F10 H1 P1 Pb2 in P-1, Sb-on-Pb substitution (Sb_Pb), 1/4 substitution
functional: LDA
net spin moment of the cell: 0.999 μB